Simulation summary

The reaction SnCl4(g) + H* → SnCl3* + HCl(g) (exchange with a surface group; the two bonds swap partners) at a surface Si atom on H-Si(111) surface (cell area 1.15 nm²) was studied in r2SCAN+rVV10 (remark: other bonds change too), where its difference in surface-normal dipole per cell, reacted surface without any gaseous product minus the step's starting surface (positive towards the vacuum) equals -0.60 e Å.

Within rev-vdW-DF2//r2SCAN+rVV10, the reaction MoO2Cl2 → MoO2Cl2* (between the inhibitors) at a full inhibitor layer of ethanethiol (bound by EtSH → C2H5S* + ½ H2; 5.9 per nm²), less one molecule per cell, on bare Mo(110) surface (surface cell area 1.54 nm²) (remark: not checked against measurements; the top may be a constrained point on the way into the layer) is found to have an E_TS relative to the separated reactants of -0.82 eV.

Within ωB97M-V/C-PCM//B3LYP-D4, Si-O bond breaking by F⁻(aq) in SiO2 modeled as a Si(OH)3-OSi(OH)3 cluster (microsolvated by 6 extra waters, 1 mol/L etchant, associative route) (remark: this method missed its lab check) is found to have a complexation free energy at 25 °C (reactant complex minus separated reactants) of -26.6 kJ/mol, an activation free energy from the separated reactants to the first transition state (Si–F bond formation) at 25 °C of 11.5 kJ/mol, a relative Gibbs energy of the intermediate adduct (25 °C, separated reactants taken as zero) of 4.6 kJ/mol, a Gibbs free energy of TS2 (Si–O bond cleavage) relative to the separated reactants at 25 °C of 34.7 kJ/mol and a product-complex free energy at 25 °C, referenced to the free reactants of 0.5 kJ/mol.

The reaction O-H* + MoCl5 → O-MoCl4* + HCl at a full inhibitor layer of (dimethylamino)trimethylsilane (bound by SiMe3(NMe2) + H* → SiC3H9* + C2H7N; 3.9 per nm²) on OH-terminated amorphous Ta2O5 (4.7 OH nm⁻²) (surface cell area 1.27 nm²) was studied in HSE06-D3(BJ)//r2SCAN+rVV10 (remark: not checked against measurements; a surface atom is drawn up, over an unknown barrier; from a constrained structure, not a true saddle; one patch of a glass that a learned potential made; the slab has a lower form), where its E_TS relative to the separated reactants equals 3.59 eV, its barrier height measured from the adsorbed state equals 4.24 eV and its ΔE_TS, inhibited minus uninhibited surface, each at its best site equals 6.04 eV.

A self-supporting film (orientation (111), thickness 1.24 nm) of NiSi2 (Fm-3m, #225) (atomic layers: 12, termination: Si on Ni (both surfaces), as-cut outer layer spacing: 0.78 Å, adsorbate: H (ordered, top surface), coverage: 8 atoms/nm²) was studied in PBEsol on rescaled r2SCAN geometries (remark: not checked against measurements), where its E_ads per H atom (vs. ½ H2, negative = exothermic, ZPE excluded) equals -0.31 eV.

Within GGA-PBEsol, rutile TiO2 with 2 Ga for Ti and 1 O vacancy in 8 formula units (lowest arrangement found, (110) film clamped to the lattice of IrO2, space group P1) (remark: not checked against measurements; for one orientation of the dopants) is found to have a lowest non-acoustic phonon frequency at the gamma point (23-atom cell, LO-TO splitting omitted) of 70 1/cm and a frequency of the hardest optical Γ mode in the 23-atom cell with no LO-TO correction of 811 1/cm.

A Si atom (bonded to 4 N at 1.69 to 1.76 Å; 5.3 Å into the amorphous Si3N4 from the interface) in a stack of Si3N4 on (111) silicon was studied in HSE06 ΔSCF (remark: atoms' shifts narrowly missed their lab check; one small model of the interface; the frozen core made Si's shifts 12% too large in test molecules; includes this model's interface dipole), where its ΔE_B(Si 2p) referenced to the average line position inside the silicon equals 2.25 eV.

An In atom (neighbours O at 2.07, 2.08, 2.16 and 2.27 Å; H at 1.89 Å; nearest metal Ga at 2.95 Å; 1.89 Å from the defect) at interstitial H (charge -1; as H on metal; nearest metals In at 1.9 Å, In at 2.0 Å, Ga at 2.6 Å, In at 2.9 Å and Ga at 3.4 Å) in amorphous In-Ga oxide (In:Ga = 1:1) was studied in r2SCAN ΔSCF (remark: not checked against measurements; a learned potential made the glass; usually not the lowest form at this charge; includes a lasting rearrangement of the glass; without the cell's charged background, about 0.2 eV higher per unit of positive charge), where its In 3d core-level shift (CLS) from the mean In binding energy in the pristine film equals 0.15 eV.

Within GGA-PBEsol, interstitial O at the Σ9 (221)[1-10] STGB in RuAl (CsCl type) (A = 0.80 nm² per solute) (remark: not checked against measurements) is found to have a ΔE_seg for the preferred segregation site, vs an interstitial site in bulk RuAl (<0 = bound) of -1.31 eV.

Within r²SCAN, the complex formed by hydrogen in an interstitial position and a boron-for-gallium substitution (H_i–B_Ga) in wurtzite GaN (charge +1, Cs symmetry, local vibrational mode: the 13th highest of 13, in a phonon gap) (remark: its lab check passed, but had no case like this) is found to have a change in harmonic wavenumber when the defect's boron-11 atom is replaced by boron-10 of 3.3 1/cm and a change in harmonic vibrational frequency upon ¹⁵N labeling of one ¹⁴N located 1.52 Å from the B of the defect of -4.1 1/cm.

Within GGA-PBEsol, wurtzite AlN with Ca on 16.7% of the cation sites and Hf on 16.7% of the cation sites ((0001) film at -2% biaxial strain, one quasi-random Al32Ca8Hf8N48 cell, single domain) (remark: not checked against measurements) is found to have a second-order elastic constant C11 of 270 GPa, a second-order elastic constant C12 of 137 GPa, a second-order elastic constant C13 of 120 GPa, a second-order elastic constant C33 of 248 GPa and a second-order elastic constant C44 of 65 GPa.

Within r2SCAN+rVV10, a full inhibitor layer of acetic acid (bound by AcOH + OH* → C2H3O2* + H2O) on OH-terminated amorphous SiO2 (4.1 OH nm⁻²) (surface cell area 1.45 nm², 3.4 molecules nm⁻²) (remark: one patch of a glass that a learned potential made; the slab has a lower form) is found to have a largest pinhole diameter after desorption of the least strongly bound molecule of 7.0 Å, an A_vdW/A_surface, with A_vdW the area covered by the molecules' van der Waals spheres of 0.60, a diameter of the widest gap between adsorbed molecules of 4.5 Å and an average adsorbate height above the surface (to the top atom of each molecule) of 2.2 Å.

CH3N(CH2)CH3(ads) on NiAl(110) with Al/Ni termination was studied in rev-vdW-DF2, where its Bader charge on the adsorbate (net) equals -0.45 e, its adsorption-induced work function shift Δφ for a surface area of 0.94 nm² per adsorbate equals -1.04 eV and its highest harmonic vibrational frequency of the adsorbate equals 3014 1/cm.

A fluorine-for-oxygen substitution (F_O) in rhombohedral BaTiO3 was studied in HSE (remark: the host's gap is unsure; this method missed its lab check), where its donor level (+/0) above E_v equals 3.57 eV and its donor level (+/0) below E_c equals 0.72 eV.

the reaction Rh(acac)2* → Rh(CH3C(O)CHC(CH2)O)(acac)* + H* on Rh(211) (acac: acetylacetonate) was studied in r2SCAN+rVV10//rev-vdW-DF2 (remark: this method puts whole depositions too far uphill; the slab's lower magnetic state isn't used), where its reaction energy with each species adsorbed separately equals -0.52 eV.

the reaction SiH2* → SiH* + H* on Ru(10-15) was studied in rev-vdW-DF2 (remark: not checked against measurements), where its reaction energy with each species adsorbed separately equals -0.93 eV.